Computed values

amorphous InGaZnO4 of low density (5.53 g/cm³), Zn atom (bonded to 6 O at 1.87 to 2.37 Å), defect-free, quenched sample 5 / LAK on r2SCAN geometries (remark: such values missed their lab check; a learned potential made the glass) / C_Q(⁶⁷Zn): -38.1 MHz